Crystal, Space group, Method, Density of states within about 0.4 eV of the Fermi energy [states/eV per atom]
hexagonal Mn-Ir compound Mn₃Ir, No. 194, r2SCAN, 1.022